DFT results

According to DFT (LDA), a (11-20)-oriented surface of CGeSi2 in R3m (10.0-Å-thick slab) (remark: doubtful: the cell, or its vacuum, may be too small for this result) has a surface energy of 0.65 J/m2.